Calculated properties

α-cristobalite SiO2(101) at a single-silanol coverage of 4.9 groups/nm², etch step (*O)3ZrF + H2O(g) → (*O)2ZrF(OH)···*OH (H2O adding across the Zr-O back bond; Zr in place of the reacting Si atom), computational cell spanning 1.63 nm² in the surface plane; HSE06-D3(BJ)//r²SCAN+rVV10 (remark: not checked against measurements); adsorption energy before reaction (negative if bound): -0.97 eV; reaction energy (from the separated reactants to the product): -0.26 eV; reaction energy (from the separated reactants to the product, at the best site found): -0.65 eV
clean Si(001)-2×1 with rebonded SB steps, reaction PH3(g) → PH2* + H* (dissociative adsorption) at the two atoms of the upper terrace's last dimer (bare Si and bare Si), 4.73 nm² cell; RPBE//r²SCAN+rVV10 (remark: not checked against measurements; a bare dimer is flat rather than buckled in some state; the steps were kept buckled, though a level form with spins is lower in some methods); adsorption energy before reaction (negative if bound): -0.74 eV